When WNb3 (space group P2/m) is calculated with DFT (LDA), the average volume per atom is 16.7 A^3/atom. We ran DFT-PBE on the tantalum niobium carbide TaNb4C5 (space group P-6m2, hexagonal) and found that its average volume per atom is 11.6 A^3/atom.